Compound & Case & Theory & Remark & Arrhenius activation energy of molecular desorption at 400 °C [eV] & log10[k_des,mol (s⁻¹)] at 250 °C & log10[k_des,mol (s⁻¹)] at 400 °C & log10[k_des,mol (s⁻¹)] at 550 °C \\
\hline
amorphous HfO2 with 6.7 F per nm² & MoO2Cl2 adsorbed on a full inhibitor layer of butanethiol (bound by BuSH + F* → C4H9S* + HF; 4.2 per nm²), less one molecule per cell,, 1.19 nm² cell & transition-state theory on ωB97M-V//r²SCAN+rVV10 & not checked against measurements; one patch of a glass that a learned potential made; the slab has a lower form; with estimated vibrations & 1.00 & 8.3 & 10.5 & 11.9 \\